Calculated properties

MACE-MPA-0 (machine-learned potential) run on La₄Al₃O₁₀ in I4/mmm finished: C44 = 111.1 GPa, Voigt-Reuss-Hill Poisson ratio ν_VRH = 0.254
PBEsol run on RhCoPt₂ in R-3m finished: polycrystalline P-wave velocity = 5.073 km/s, polycrystalline transverse sound velocity = 2.682 km/s, elastic-constant Debye temperature TD = 373.2 K
PBEsol+DMFT run on MgCr₅S₈ in I-4m2 finished: largest lasting magnetic moment of any d shell in the paramagnetic regime = 3.898 μB, maximum equal-time d-shell moment = 4.039 μB
HSE06 run on In4GaAl3P8 in Pm, Ge substituting for Al (site 3 of 3), 1 in 6 finished: computed energy gap between occupied and unoccupied states = 0.000 eV
BEEF-vdW run on Pd₈Al₂Sb(100) surface in C2/m, film thickness 19.8 Å (remark: doubtful: it includes the strain energy of another functional's geometry) finished: surface formation energy = 1.5 J m-2
HSEsol run on La₃Pt₂NiSn₃ in P-62m finished: computed bandgap energy = 0.0 eV
PBEsol run on SrCa5Se6 in C2/m, (010) surface, 18.9 Å film finished: surface formation energy = 0.9 J m-2
PBEsol run on CrRh₂Sn in P4/mmm, substitutional Ru on the Rh site, substituted fraction x = 1/16 finished: a-axis lattice constant = 4.109 angstrom, cell length c = 3.541 angstrom, mean dopant-site bond length (CN = 12) = 2.770 angstrom, per-atom volume change ΔV/V0 = -0.112 %
r2SCAN run on Fe₂Ge, (110) thin film, approximately 11 Å thick, with Mn on the outermost Fe sites finished: computed bandgap energy = 0.0 eV
HSE06 run on RaPo₃(100) surface in P4/mbm, film thickness 4.1 Å finished: mean nearest-neighbor separation = 3.311 angstrom, slab thickness d between the centres of the outermost atoms = 2.977 angstrom, minimum atomic pair distance r_min = 3.200 angstrom
MGGAC run on SrRuSi₃(100) surface in I4mm, film thickness 8.4 Å finished: density of states within about 0.2 eV of the Fermi energy = 0.479 states/eV per atom
r²SCAN+SOC run on Ca₂Pd₂Ge in C2/c (remark: doubtful: it includes the strain energy of another functional's geometry) finished: formation energy = -0.8 eV per atom
HSE03 run on HfTa₅C₆ in P-3m1, neutral Ta-on-Hf antisite, 48-atom supercell finished: density of states within about 0.4 eV of the Fermi energy = 0.262 states/eV per atom
r2SCAN run on Co₃PdNi₂(11-20) surface in P3m1, film thickness 7.6 Å finished: mean nearest-neighbor separation = 2.375 angstrom, slab thickness d between the centres of the outermost atoms = 7.029 angstrom, minimum atomic pair distance r_min = 2.298 angstrom
PET-OMat-S (machine-learned potential) run on CePdIn₄ in Cmcm finished: atomic volume = 25 A^3/atom
HSE06 run on scandium monotelluride(11-20) surface in P6₃/mmc, film thickness 10.2 Å finished: computed bandgap energy = 0.0 eV
r2SCAN run on Ge3Si2 in C2/c, neutral Ge-on-Si antisite (next to 4 Ge), 50-atom cell finished: average outward displacement of the defect's nearest neighbors = 0.040 angstrom, largest displacement of a host atom = 0.040 angstrom
PBEsol run on ZrRhAs in P31m, neutral missing As atom (next to 3 Rh and 6 Zr), 27-atom supercell (remark: doubtful: the average over energy may be far from the value at the Fermi level itself, and can even change the other way) finished: density of states within about 0.4 eV of the Fermi energy = 0.653 states/eV per atom
r2SCAN run on WTi₂VO₈ in Cmmm, substitutional N on the O site (next to 2 Ti and 1 V), substituted fraction x = 1/16 (remark: not the ground state) finished: a-axis lattice constant = 6.520 angstrom, unit-cell parameter b = 6.603 angstrom, cell length c = 5.958 angstrom, mean dopant-site bond length (CN = 3) = 1.893 angstrom, per-atom volume change ΔV/V0 = 0.254 %
LDA run on ZrVCu₂Ge₄ in P4mm finished: density of states within about 0.4 eV of the Fermi energy = 0.361 states/eV per atom
GAM run on TiTaNb in P3m1, substitutional W on the Ti site, substituted fraction x = 1/9 finished: density of states within about 0.4 eV of the Fermi energy = 1.537 states/eV per atom
HSE06 run on HfZr₂Pt₄Sb₄ in I-42m, neutral missing Sb atom (4-fold site), 33-atom supercell finished: computed largest eigenvalue gap in the neighborhood of the Fermi level = 0.214 eV, computed energy gap between occupied and unoccupied states = 0.000 eV
r2SCAN run on Sc6P2S3O in P-1, neutral Sc vacancy (next to 2 O, 1 P and 3 S), 36-atom cell, from the pure elements finished: defect formation enthalpy ΔHf = 1.0 eV
r2SCAN run on PtS in P42/mmc finished: a-axis lattice constant = 3.496 angstrom, cell length c = 6.111 angstrom, D_calc = 10.10 g cm⁻³, mean nearest-neighbor separation = 2.322 angstrom, mean interatomic distance between platinum and its 4 nearest neighbouring atoms = 2.322 angstrom; vs expt.: a = 3.47, c = 6.11 Å (cooperite, 298 K, X-ray diffraction), density = 10.2 g/cm³ (cooperite, calculated from X-ray cell)
r2SCAN run on GaAl₄N₂As₃(11-20) surface in R3m, film thickness 3.7 Å (remark: doubtful: the cells may differ in a second way, such as a distortion that only some of them made, so their differences needn't come from the stated change) finished: surface formation energy = 0.2 J m-2
HSE06 run on RaSr₂S₃ in P-3m1 finished: computed bandgap energy = 3.3 eV
PBEsol run on MoCr₃Rh₄(100) surface in I4/mmm, film thickness 7.5 Å (remark: not the ground state; doubtful) finished: mean nearest-neighbor separation = 2.542 angstrom, slab thickness d between the centres of the outermost atoms = 5.651 angstrom, minimum atomic pair distance r_min = 2.506 angstrom
r2SCAN run on Ba₂IrRh₃Ga₁₀ in Cm finished: atomic volume = 20 A^3/atom
HSE06 run on Sr₂RuGa₆ in P-3 finished: density of states within about 0.4 eV of the Fermi energy = 0.332 states/eV per atom
LDA run on Y₂ZrRh₃ in P-3m1 finished: density of states within about 0.4 eV of the Fermi energy = 0.635 states/eV per atom
PET-MAD-S 1.6 (machine-learned potential) run on Fr₂MgF₄ in I4/mmm finished: lowest zone-center optical phonon frequency (negative if imaginary) = 47.68 cm-1
r²SCAN+SOC run on Pt2Cu3 in C2/m, neutral C interstitial, 30-atom cell, Cu-rich (remark: doubtful: it includes the strain energy of another functional's geometry) finished: defect formation enthalpy ΔHf = 2.3 eV